DFT results

- Zr2SiGe in Pmn21: HSE06 hybrid DFT formation energy -0.97 eV per atom
- Ca2PbSnO6 in P21/c: r²SCAN+rVV10 formation energy -2.29 eV per atom
- tetrachlorogermane in I-42m: SevenNet-l3i5+D3(BJ) (machine-learned potential) formation energy -1.05 eV per atom
- Ag3AsS4 in Pmn21: DFT (PBEsol) formation energy -0.09 eV per atom
- Ca2CuZn3 in R-3m: TPSS formation energy -0.18 eV per atom
- TaAu3 in P4/mmm: r2SCAN meta-GGA formation energy -0.08 eV per atom
- antiperovskite Ba3SnO in Pm-3m: revTPSS formation energy -1.51 eV per atom
- K2LiInBr2Cl4 in P1: vdW-DF3-opt1 (remark: doubtful: it includes the strain energy of another functional's geometry) formation energy -1.71 eV per atom